Crystal; Space group; System; expt.; Method; Remark; Result
Pb3S2Se; P-3m1; -; -; DFT (PBE); doubtful: the gap is so narrow that the bands may be inverted; hole mass (harmonic mean over directions) 0.097 m_e
GaBNAs; P-6m2; -; -; r²SCAN+D3(BJ); doubtful: the gap is so narrow that the bands may be inverted; hole mass (harmonic mean over directions) 0.111 m_e
lead mercury selenide (PbHgSe2); Cm; -; -; mBJ; -; hole mass (harmonic mean over directions) 0.604 m_e
TiO2 (titanium dioxide); P6422; biaxially strained by -1% in the (0001) plane; unstrained TiO2 (anatase, I41/amd): hole mass 0.8 m_e; DFT (LDA); doubtful; hole mass (harmonic mean over directions) 1.581 m_e
ordered Sc0.4In0.2Al0.4N; C2/m; -; -; rev-vdW-DF2; -; hole mass (harmonic mean over directions) 0.504 m_e
BiOBr (bismuth oxybromide); Pnma; biaxially strained by +0.75% in the (001) plane; -; r²SCAN+D4; -; hole mass (harmonic mean over directions) 1.112 m_e
ordered BaZr0.5Ti0.5O3; P4/mmm; +0.75% shear, axes [001] and [100]; -; DFT (PBEsol); doubtful; hole mass (harmonic mean over directions) 1.262 m_e
SnSi3O8; C2; -; -; DFT (PBE); -; hole mass (harmonic mean over directions) 3.497 m_e
barium lead titanium oxide (BaPbTi2O6); P4/mmm; -; -; rSCAN; doubtful; hole mass (harmonic mean over directions) 1.092 m_e
Ge2Ga2O5; P-3m1; -; -; DFT (LDA); -; hole mass (harmonic mean over directions) 1.036 m_e
CaCN2 (calcium cyanamide); R-3m; uniaxial [11-20] strain of -1.2%; -; SCAN; -; "hole mass (harmonic mean over directions) 0.853 m_e; energy relative to the unstrained cell 0.425 meV/atom; uniaxial stress, positive in tension -1.009 GPa"
B2 cesium bromide; -; -; -; WC; doubtful; hole mass (harmonic mean over directions) 1.039 m_e
barium hafnium titanium oxide (Ba3HfTi2O9); P4mm; -; -; RPBE; doubtful; hole mass (harmonic mean over directions) 1.196 m_e
Al3B2P2As3; R3m; -; -; AM05; -; hole mass (harmonic mean over directions) 0.294 m_e
Si6GeC5; P31m; uniaxial [11-20] strain of +1.5%; -; DFT (PBE); -; "hole mass (harmonic mean over directions) 0.531 m_e; energy relative to the unstrained cell 2.770 meV/atom; uniaxial stress, positive in tension 5.174 GPa"
Al3P2As; P3m1; -; -; WC; -; hole mass (harmonic mean over directions) 0.306 m_e
ordered Cd0.6Mg0.2Zn0.2Se0.2Te0.8; C222; -; -; rSCAN; -; hole mass (harmonic mean over directions) 0.265 m_e
lead cadmium iodide (PbCdI4); R-3m; -; -; PBE+rVV10L; -; hole mass (harmonic mean over directions) 1.121 m_e
SnSi5Ge6; Cm; -; -; GFN1-xTB (tight binding); doubtful: the gap is so narrow that the bands may be inverted; hole mass (harmonic mean over directions) 0.169 m_e
Pb2BiTaO6; Amm2; -2.25% biaxial strain in the (001) plane; -; DFT (PBE); doubtful; hole mass (harmonic mean over directions) 0.806 m_e
ordered Sn0.75Ge0.25O2; C2/m; -; -; DFT (PBEsol); -; hole mass (harmonic mean over directions) 1.432 m_e
ordered W0.5Mo0.5Se2; P-3m1; -; -; DFT (LDA); -; hole mass (harmonic mean over directions) 1.009 m_e
ordered Mg0.375Cd0.625O; Pm; -; -; DFT (PBEsol); -; hole mass (harmonic mean over directions) 0.458 m_e
Cd2SSe; Pm; -; -; DFT (PBEsol); -; hole mass (harmonic mean over directions) 0.234 m_e